GaSb3SnZn (#20)
functional: r²SCAN+rVV10
B_0: 52 GPa

Al2MgS4 (#166)
functional: r²SCAN+rVV10
B_0: 43 GPa